LC-ωPBE-D3(BJ)/SMD//B3LYP-D4 gives Si–N bond cleavage in the silicon oxynitride cluster model Si(OSiH3)2(OH)-NHSiH3 by HF2⁻ in aqueous solution (extra explicit waters: 3, etchant: 1 M, mechanism: associative) (remark: this method missed its lab check; the change with temperature is unreliable; a lower path may exist; ωB97M-V's Si-N barriers are far below those from measured etch rates) a log10 of the Eyring rate constant per bond (s⁻¹) at 80 °C and 1 M etchant of 1.8.
r²SCAN-D4/SMD//B3LYP-D4 gives water attack on SiH3-F with Si–F bond rupture in aqueous media (model with 3 extra explicit waters, reacting associatively in pure water) (remark: this method missed its lab check; the change with temperature is unreliable) a log10 of the reaction rate per bond in 1/s from the Eyring equation for pure water at 80 °C of 4.2 and a log10 of the reaction rate per bond in 1/s from the Eyring equation for pure water at 160 °C of 4.4.
LC-ωPBE-D3(BJ)/SMD//B3LYP-D4 predicts that the aqueous cleavage of the Sn-O bond of Sn(CH3)(OH)2-OSn(OH)2CH3 (a cluster model of a tin-oxo resist) by oxalic acid (3 additional explicit water molecules, 1 M etchant, pathway in which the metal first binds the incoming group) (remark: this method missed its lab check; the change with temperature is unreliable; the metal has fewer neighbors than in many solids, so may react far more easily than its film; the metal may hold too few waters; ωB97M-V's barriers on metals are below measured ones; forms with a further bridge, which can be much lower, were left out) has a log10 of the Eyring rate constant per bond (s⁻¹) at 80 °C and 1 M etchant of 7.2.
DLPNO-CCSD(T)/CBS//B3LYP-D4 plus ωB97M-V/SMD solvation predicts that the aqueous cleavage of the Ge-Si bond of GeHF2-SiH3 (a cluster model of SiGe) by F⁻ (3 further explicit waters, etchant at 1 mol/L, associative path) (remark: this method missed its lab check; the change with temperature is unreliable; B3LYP-D4 and ωB97M-V disagree, so the saddle may be misplaced; ωB97M-V's barriers for Ge and SiGe are far above those from measured etch rates) has a log10 of the Eyring rate constant per bond (s⁻¹) at 80 °C and 1 M etchant of -13.6.
DLPNO-CCSD(T)/CBS//B3LYP-D4 plus ωB97M-V/SMD solvation gives the aqueous cleavage of the Si-Si bond of SiH3-SiH3 (a cluster model of silicon) by water (helped by NH3) (extra explicit waters: 3, etchant: 1 M, mechanism: associative) (remark: this method missed its lab check; the change with temperature is unreliable) a log10 of the Eyring rate constant per bond (s⁻¹) at 80 °C and 1 M etchant of -2.2.
ωB97M-V/C-PCM//B3LYP-D4 predicts that the aqueous cleavage of the Si-N bond of Si(OH)2-NH in the ring Si(OH)2NH(SiH2NH)2 (a cluster model of silicon nitride) by HF with H3O⁺ (3 further explicit waters, etchant at 1 mol/L, its parts already together, associative path) (remark: this method missed its lab check; the change with temperature is unreliable; ωB97M-V's Si-N barriers are far below those from measured etch rates) has a log₁₀(k_TST/s⁻¹) per bond (80 °C, [preassociated etchant] = 1 M) of 9.3.
PBE0-D3(BJ)/SMD//B3LYP-D4 predicts that Si(SiH3)3-Br + H2O (aqueous Si-Br cleavage assisted by H3PO4, cluster model of halogen-etched Si) (extra explicit waters: 3, etchant: 1 M, mechanism: associative) (remark: this method missed its lab check; the change with temperature is unreliable; rough, as its top isn't a saddle) has a log10 of the Eyring rate constant per bond (s⁻¹) at 80 °C and 1 M etchant of 5.2 and a log10 of the Eyring rate constant per bond (s⁻¹) at 160 °C and 1 M etchant of 4.9.
DLPNO-CCSD(T)/CBS//B3LYP-D4 plus ωB97M-V/SMD solvation gives Si–H bond oxidation in SiH3-H by aqueous HO2⁻ (3 extra explicit H2O, [etchant] = 1 M, multistep oxidation pathway) (remark: this method missed its lab check; the change with temperature is unreliable) a log10 of the Eyring rate constant per bond (s⁻¹) at 80 °C and 1 M etchant of 1.4.
r²SCAN-D4/SMD//B3LYP-D4 predicts that the aqueous cleavage of the Ge-F bond of Ge(OH)3-F by H2O2 (keeping its O-O bond) (3 further explicit waters, etchant at 1 mol/L, associative path) (remark: this method missed its lab check; the change with temperature is unreliable) has a log10 of the Eyring rate constant per bond (s⁻¹) at 80 °C and 1 M etchant of 5.6.
PBE0-D3(BJ)/SMD//B3LYP-D4 predicts that silicon-germanium bond oxidation by an aqueous etchant of H2O2 plus HCl in the SiH2(GeH3)-GeH3 cluster used to model SiGe (3 extra explicit H2O, preassociated etchant at 1 mol/L, concerted oxidation) (remark: this method missed its lab check; the change with temperature is unreliable; ωB97M-V's barriers for Ge and SiGe are far above those from measured etch rates) has a log₁₀(k_TST/s⁻¹) per bond (80 °C, [preassociated etchant] = 1 M) of -6.5.
r²SCAN-D4/SMD//B3LYP-D4 gives HF-induced splitting of Ge(SiH3)(OH)2-SiH3 (SiGe model cluster) at its Ge–Si bond under aqueous conditions (extra explicit waters: 3, etchant: 1 M, mechanism: associative) (remark: this method missed its lab check; the change with temperature is unreliable; ωB97M-V's barriers for Ge and SiGe are far above those from measured etch rates) a log10 of the Eyring rate constant per bond (s⁻¹) at 80 °C and 1 M etchant of -9.8.
LC-ωPBE-D3(BJ)/SMD//B3LYP-D4 predicts that the aqueous cleavage of the Si-O bond of SiF-O at a corner of the cube Si8O12, whose other corners bear H (a cluster model of SiO2) by water (model with 3 extra explicit waters, reacting associatively in pure water) (remark: this method missed its lab check; the change with temperature is unreliable) has a log10 of the reaction rate per bond in 1/s from the Eyring equation for pure water at 80 °C of 2.5 and a log10 of the reaction rate per bond in 1/s from the Eyring equation for pure water at 160 °C of 2.8.
LC-ωPBE-D3(BJ)/SMD//B3LYP-D4 predicts that the aqueous cleavage of the Ti-N bond of Ti(OOH)(OH)2-NHTi(OH)3 (a cluster model of titanium nitride in peroxide) by HO2⁻ (keeping its O-O bond) (3 additional explicit water molecules, 1 M etchant, pathway in which the metal first binds the incoming group) (remark: this method missed its lab check; the change with temperature is unreliable; the metal has fewer neighbors than in many solids, so may react far more easily than its film; the metal may hold too few waters; ωB97M-V's barriers on metals are below measured ones; forms with a further bridge, which can be much lower, were left out) has a log10 of the Eyring rate constant per bond (s⁻¹) at 80 °C and 1 M etchant of 7.9.
PBE0-D3(BJ)/SMD//B3LYP-D4 predicts that Ge–Ge bond rupture on HF2⁻ attack in aqueous medium (germanium represented by the cluster GeH(GeH3)2–GeH3) (1 M etchant, +3 explicit H2O, direct reaction, no adduct formed) (remark: this method missed its lab check; the change with temperature is unreliable; ωB97M-V's barriers for Ge and SiGe are far above those from measured etch rates) has a log10 of the Eyring rate constant per bond (s⁻¹) at 80 °C and 1 M etchant of -13.1.
PBE0-D3(BJ)/SMD//B3LYP-D4 predicts that the Ge(SiH3)2(OH)-GeH3/HF2⁻ etch reaction (SiGe cluster model, Ge-Ge bond breaking, aqueous) (1 M etchant, +3 explicit H2O, direct reaction, no adduct formed) (remark: this method missed its lab check; the change with temperature is unreliable; ωB97M-V's barriers for Ge and SiGe are far above those from measured etch rates) has a log10 of the Eyring rate constant per bond (s⁻¹) at 80 °C and 1 M etchant of -9.8.
LC-ωPBE-D3(BJ)/SMD//B3LYP-D4 gives the cleavage of the Ga–Sb bond by aqueous OH⁻ in the Ga(OH)2(H2O)-SbH2 cluster model of GaSb (hydrolysis reaction, 3 additional explicit waters, etchant concentration 1 mol/L) (remark: this method missed its lab check; the change with temperature is unreliable; the metal has fewer neighbors than in many solids, so may react far more easily than its film; the metal may hold too few waters; ωB97M-V's barriers on metals are below measured ones) a log10 of the Eyring rate constant per bond (s⁻¹) at 80 °C and 1 M etchant of 1.1.
r²SCAN-D4/SMD//B3LYP-D4 predicts that the wet-etch reaction in which aqueous F⁻ breaks the Si-Si bond of silicon modeled as a SiH2(OH)-Si(SiH3)3 cluster (extra explicit waters: 3, etchant: 1 M, mechanism: associative) (remark: this method missed its lab check; the change with temperature is unreliable; B3LYP-D4 and ωB97M-V disagree, so the saddle may be misplaced) has a log10 of the Eyring rate constant per bond (s⁻¹) at 80 °C and 1 M etchant of 4.8.
r²SCAN-D4/SMD//B3LYP-D4 gives the wet-etch reaction in which aqueous F⁻ breaks the Si-Si bond of silicon modeled as a SiF3-SiH3 cluster (extra explicit waters: 3, etchant: 1 M, mechanism: associative) (remark: this method missed its lab check; the change with temperature is unreliable) a log10 of the Eyring rate constant per bond (s⁻¹) at 80 °C and 1 M etchant of 2.8.
PBE0-D3(BJ)/SMD//B3LYP-D4 gives H3PO4-assisted hydrolysis of the B-O bond in BF2-OSi(OH)3 (a borosilicate glass cluster model) in aqueous solution (extra explicit waters: 3, etchant: 1 M, mechanism: associative) (remark: this method missed its lab check; the change with temperature is unreliable) a log10 of the Eyring rate constant per bond (s⁻¹) at 80 °C and 1 M etchant of 6.4 and a log10 of the Eyring rate constant per bond (s⁻¹) at 160 °C and 1 M etchant of 7.8.
LC-ωPBE-D3(BJ)/SMD//B3LYP-D4 gives the aqueous cleavage of the Si-O bond of Si(CH2NH2)(OH)2-OSiH3 (a cluster model of a low-k film or a silane's monolayer) by F⁻ (extra explicit waters: 3, etchant: 1 M, mechanism: associative) (remark: this method missed its lab check; the change with temperature is unreliable) a log10 of the Eyring rate constant per bond (s⁻¹) at 80 °C and 1 M etchant of 3.9.
LC-ωPBE-D3(BJ)/SMD//B3LYP-D4 gives H3PO4-induced splitting of Si(OSiH3)2(OH)-OSiH3 (SiO2 model cluster) at its Si–O bond with H3O⁺ as co-reactant under aqueous conditions (3 additional explicit water molecules, 1 M preassociated etchant, associative pathway) (remark: this method missed its lab check; the change with temperature is unreliable) a log₁₀(k_TST/s⁻¹) per bond (80 °C, [preassociated etchant] = 1 M) of 1.4 and a log₁₀(k_TST/s⁻¹) per bond (160 °C, [preassociated etchant] = 1 M) of 1.4.
r²SCAN-D4/SMD//B3LYP-D4 gives the aqueous cleavage of the Si-O bond of Si(OSiH3)3-OSiH3 (a cluster model of SiO2) by HF with H3O⁺ (3 further explicit waters, etchant at 1 mol/L, its parts already together, associative path) (remark: this method missed its lab check; the change with temperature is unreliable) a log₁₀(k_TST/s⁻¹) per bond (80 °C, [preassociated etchant] = 1 M) of 0.2.
ωB97M-V/C-PCM//B3LYP-D4 gives the wet-etch step in which aqueous F⁻ together with NH4⁺ breaks the Si-O bond of Si(OH)F2-OSiH3 (cluster model for SiO2) (3 additional explicit water molecules, 1 M preassociated etchant, associative pathway) (remark: this method missed its lab check; the change with temperature is unreliable) a log₁₀(k_TST/s⁻¹) per bond (80 °C, [preassociated etchant] = 1 M) of 2.4.
PBE0-D3(BJ)/SMD//B3LYP-D4 predicts that the aqueous cleavage of the Si-N bond of Si(NHSiH3)3-NH2 (a cluster model of silicon nitride) by H2O2 (keeping its O-O bond) (extra explicit waters: 3, etchant: 1 M, mechanism: associative) (remark: this method missed its lab check; the change with temperature is unreliable; ωB97M-V's Si-N barriers are far below those from measured etch rates) has a log10 of the Eyring rate constant per bond (s⁻¹) at 80 °C and 1 M etchant of 3.2.